First-principles data

crystal; symmetry; system; method; remark; vertical emission energy for radiative capture of an electron by the defect in charge state +1 [eV]; E_opt (vertical), electron photoionization to the conduction band from charge 0 [eV]; classical (Franck-Condon) emission energy for radiative hole capture at charge 0 [eV]; vertical optical ionization energy, hole to the valence band, initial charge state +1 [eV]
α-quartz SiO2; P3221; interstitial B, net spin 0 μB at charge +1 and 1 μB at charge 0, in a metastable form at charge +1; HSE06; "one charge is never the lowest (negative U); such energies were too low in their lab check"; 1.45; 4.69; 3.13; 6.37